ordered In0.3Ga0.5Al0.2As0.2Sb0.8 in Pm, #6 | r2SCAN | energy of mixing from In4AlAsSb4 and Ga4AlAsSb4 in the R3m structure 22.27 meV/atom
InGa7Al2As2Sb8 in Pm | N12 | energy of mixing from In4AlAsSb4 and Ga4AlAsSb4 in the R3m structure 8.846 meV/atom